DFT results

When trigonal SrMn2Sb2 (P-3m1) is calculated with r²SCAN+rVV10, the sizes of spin moments (with spin-orbit coupling, Mn) is 4.24 μB. When tetragonal Ta5GaSi2 (I4/mcm) is calculated with r2SCAN meta-GGA, the mean Bader basin volume (Ta) is 15.9 Å³, the mean Bader basin volume (Ga) is 17.0 Å³ and the mean Bader basin volume (Si) is 16.0 Å³. When SrPd5Sb3 (Cmcm) is calculated with r2SCAN meta-GGA, the permittivity at 633 nm (ε1) is -6.0 and the permittivity at 633 nm (ε2) is 14. We ran r²SCAN+U on wolframite nickel(II) tungstate and found that its bulk over shear modulus is 2.34, its longitudinal sound speed is 5.89 km/s, its transverse sound speed is 3.07 km/s, its mean sound speed is 3.44 km/s, its Debye temperature is 464 K and its minimum lattice thermal conductivity is 1.4 W/(m K). When NaCr3O8 (C2/m) is calculated with r²SCAN+U, the elastic constant (C44) is 39.6 GPa, the elastic constant (C55) is 21.0 GPa, the elastic constant (C66) is 35.5 GPa, the elastic constant (C15) is 11.1 GPa, the elastic constant (C25) is 5.3 GPa and the elastic constant (C35) is 1.6 GPa. We ran r2SCAN meta-GGA on tetragonal Zn3Al5 (P4/mmm) and found that its absorption of a small sphere in water (400 to 700 nm) is 3.6 μm²/μm³ and its absorption of a small sphere in water (700 to 1350 nm) is 0.95 μm²/μm³. When tetragonal V2Re (I4/mmm) is calculated with r2SCAN meta-GGA, the mean Bader basin volume (V) is 10.6 Å³ and the mean Bader basin volume (Re) is 19.4 Å³. We ran r²SCAN+rVV10 on CsIn2NpCl6 (R3) and found that its formation energy is -1.82 eV/atom.